First-principles data

At the PBEsol level, magnesium substituted for titanium at the (131) twin boundary in C54-structured TiSi<sub>2</sub> (area per solute 0.73 nm², axis convention a < b < c) (remark: not checked against measurements; may depend strongly on the coverage) shows a Rice-Wang change in cleavage work per impurity atom (negative when embrittling), impurity left in place on cleavage of -0.44 eV.
At the r2SCAN level, Mn substituting for Al at the Σ5 (210)[001] symmetric tilt grain boundary in NiAl with the CsCl structure (solute concentration at the boundary of 1 atom/0.73 nm²) (remark: not checked against measurements; the host has moments that may be an artifact) shows a Rice-Wang change in cleavage work per impurity atom (negative when embrittling), impurity at its minimum-energy site on either cleaved surface of 0.09 eV, a Δ(2γ_int), solute at its most stable site on either fracture surface of 0.02 J/m² and a fracture-surface segregation energy, lowest over the sites of both surfaces, relative to substitutional solute in bulk NiAl (negative = attractive) of -0.29 eV.
According to PBEsol, lithium at the coincidence-lattice interface of copper (111) with the nitrogen-terminated (111) face of TiN (1 solute per 0.66 nm², 4:3 surface unit cell match, twist angle 30°, TiN strain -2.4% and -2.4%) (remark: the same calculation in r2SCAN missed its lab check; an idealized interface, with no sites tried inside the TiN) has a free-surface minus interface segregation energy per solute atom (Rice-Wang, negative = embrittling), with the solute on the TiN fracture surface of -2.05 eV.
According to PBEsol, Mo at the Σ5 (310)[001] symmetric tilt grain boundary in bcc W (one solute atom per 0.79 nm²) (remark: only its sign in r2SCAN was checked against measurements) has a Rice-Wang change in cleavage work per impurity atom (negative when embrittling), impurity at its minimum-energy site on either cleaved surface of -0.29 eV.
At the r2SCAN+rVV10 level, Co at the Ir(111)/bilayer graphene coincidence interface (one solute atom in 0.83 nm², cells matched 13:16 at the surfaces, in-plane twist 13.9°, graphene strains -0.5% and -0.5%) (remark: the same calculation in r2SCAN missed its lab check; an idealized interface, with no sites tried inside the graphene) shows a solute-induced change in the work of separation per solute atom in the Rice-Wang model, solute on the Ir side after fracture (negative = embrittling) of 0.00 eV and a change in ideal work of separation per area, solute remaining on the Ir surface of 0.00 J/m².
At the RPBE level, Ti substituting for Al at the coincidence interface of RuAl(110) with Ti-terminated TiN(111) (1 solute per 1.64 nm², 13:21 surface unit cell match, twist angle 11.3°, TiN strain 1.7% and -1.2%) (remark: the same calculation in r2SCAN missed its lab check; an idealized interface, with no sites tried inside the TiN; the conductor would break within itself first) shows a free-surface minus interface segregation energy per solute atom (Rice-Wang, negative = embrittling), with the solute on the RuAl fracture surface of -0.07 eV.
According to RPBE+D4, substitutional Ru_Sc at the coincidence boundary between Al<sub>3</sub>Sc (111) and two graphene sheets (one solute atom in 0.87 nm², cells matched 3:16 at the surfaces, in-plane twist 30°, graphene strains 1.8% and 1.8%) (remark: the same calculation in r2SCAN missed its lab check; an idealized interface, with no sites tried inside the graphene) has a free-surface minus interface segregation energy per solute atom (Rice-Wang, negative = embrittling), with the solute on the Al<sub>3</sub>Sc fracture surface of -0.04 eV.
According to r2SCAN, Na at the Cu/β-Si<sub>3</sub>N<sub>4</sub> coincidence phase boundary, (111) plane of Cu against (0001) plane of β-Si<sub>3</sub>N<sub>4</sub> (1 solute per 0.50 nm², 9:1 surface unit cell match, twist angle 0°, Si<sub>3</sub>N<sub>4</sub> strain -0.3% and -0.3%) (remark: this method missed its lab check; an idealized interface, with no sites tried inside the Si3N4; may not be fully relaxed; the conductor would break within itself first; the fracture surfaces are metastable; includes a transfer of charge that parted faces wouldn't have) has a free-surface minus interface segregation energy per solute atom (Rice-Wang, negative = embrittling), with the solute on the Si<sub>3</sub>N<sub>4</sub> fracture surface of -2.23 eV and a solute-induced change in the work of separation per unit area, with the solute left on the Si<sub>3</sub>N<sub>4</sub> fracture surface of -0.72 J/m².
According to PBEsol, scandium at the coincidence-lattice interface of molybdenum (110) with the nitrogen-terminated (111) face of TiN (1 solute per 0.98 nm², 14:13 surface unit cell match, twist angle 0.8°, TiN strain 0.2% and -2.7%) (remark: the same calculation in r2SCAN missed its lab check; an idealized interface, with no sites tried inside the TiN; the fracture surfaces are metastable) has a free-surface minus interface segregation energy per solute atom (Rice-Wang, negative = embrittling), with the solute on the TiN fracture surface of -3.60 eV.
At the PBEsol level, Ru at the Cu(111)/α-Al<sub>2</sub>O<sub>3</sub>(0001) coincidence interface with O-terminated α-Al<sub>2</sub>O<sub>3</sub> (1 solute per 0.72 nm², 13:4 surface unit cell match, twist angle 13.9°, Al<sub>2</sub>O<sub>3</sub> strain -4.2% and -4.2%) (remark: the same calculation in r2SCAN missed its lab check; an idealized interface, with no sites tried inside the Al2O3; may depend strongly on the coverage; the conductor would break within itself first; the fracture surfaces are metastable; the bare oxygen-rich face may have a lower form) shows a solute-induced change in the work of separation per solute atom in the Rice-Wang model, solute on the Cu side after fracture (negative = embrittling) of 0.88 eV.
According to PBEsol, interfacial Si in the Cu(111)/TaN(111) coincidence cell (rocksalt TaN terminated by Ta) (1 solute per 0.72 nm², 13:9 surface unit cell match, twist angle 13.9°, TaN strain -2.3% and -2.3%) (remark: the same calculation in r2SCAN missed its lab check; an idealized interface, with no sites tried inside the TaN; the partner has distorted; the conductor would break within itself first) has a free-surface minus interface segregation energy per solute atom (Rice-Wang, negative = embrittling), with the solute on the TaN fracture surface of 0.25 eV.
According to r2SCAN, Ir solute atom at the Σ3 (111) symmetric tilt grain boundary about [1-10] in fcc Cu (solute concentration at the boundary of 1 atom/0.66 nm²) (remark: only its sign was checked against measurements) has a Rice-Wang change in cleavage work per impurity atom (negative when embrittling), impurity at its minimum-energy site on either cleaved surface of 0.12 eV and a Δ(2γ_int), solute at its most stable site on either fracture surface of 0.03 J/m².
According to RPBE, Ru solute atom at a CSL interface of Rh(111) and Ti(0001) (1 solute per 1.00 nm², 16:13 surface unit cell match, twist angle 13.9°, Ti strain 1.6% and 1.6%) (remark: the same calculation in r2SCAN missed its lab check; an idealized interface, with no sites tried inside the Ti; a lower structure may exist; the conductor would break within itself first) has a solute-induced change in the work of separation per solute atom in the Rice-Wang model, solute on the Ti side after fracture (negative = embrittling) of -0.52 eV.
According to RPBE, Zn at the coincidence interface of Mo(110) with Ta-terminated WC-type TaN(0001) (one solute atom per 1.05 nm², matched at 15:14 surface cells, rotated by 0.4°, TaN strained by 1.4% and -0.7%) (remark: the same calculation in r2SCAN missed its lab check; an idealized interface, with no sites tried inside the TaN) has a free-surface minus interface segregation energy per solute atom (Rice-Wang, negative = embrittling), with the solute on the TaN fracture surface of -0.98 eV.
According to PBEsol, C substituting for Si at the metastable form of the coincidence interface of Si-terminated NiSi2(111) with O-terminated α-quartz SiO2(0001) (one solute atom per 0.88 nm², matched at 7:4 surface cells, rotated by 19.1°, SiO2 strained by 2.4% and 2.4%) (remark: the same calculation in r2SCAN missed its lab check; an idealized interface, with no sites tried inside the SiO2; the partner has distorted; the clean interface may be only metastable; a lower, rearranged form isn't counted; may depend strongly on the coverage; the conductor would break within itself first; the fracture surfaces are metastable; the bare oxygen-rich face may have a lower form) has a free-surface minus interface segregation energy per solute atom (Rice-Wang, negative = embrittling), with the solute on the NiSi<sub>2</sub> fracture surface of -0.20 eV.
At the r2SCAN level, P-for-Ru substitution at the coincidence-site-lattice interface of RuAl(110) with O-terminated α-quartz SiO<sub>2</sub>(0001) (1 solute per 1.26 nm², 10:6 surface unit cell match, twist angle 0°, SiO<sub>2</sub> strain 1.1% and -1%) (remark: this method missed its lab check; an idealized interface, with no sites tried inside the SiO2; the partner has distorted; may not be fully relaxed; the host has moments that may be an artifact; the interface was relaxed in a higher electronic state; the conductor would break within itself first; the fracture surfaces are metastable; the bare oxygen-rich face may have a lower form) shows a free-surface minus interface segregation energy per solute atom (Rice-Wang, negative = embrittling), with the solute on the RuAl fracture surface of 0.08 eV and a solute-induced change in the work of separation per unit area, with the solute left on the RuAl fracture surface of 0.01 J/m².